Q: What does DD-PBE0 on HSE06 geometries give for a defect pair of a substitutional Cl impurity at the C site and a Si vacancy (Cl_{C}–V_{Si}) in 4H-silicon carbide (4H polytype, charge +1, spin 1, on the hexagonal site of Si and the quasi-cubic site of C, about Cs symmetry, nucleus: Cl with 3 Si at 2.26 to 2.29 Å, part of the defect, 3.05 Å from the atom with the most spin)?
A: The quadrupolar coupling constant CQ of chlorine-35 is 20.6 MHz and the spin density integrated over the atom's Voronoi cell is 0.022 electrons.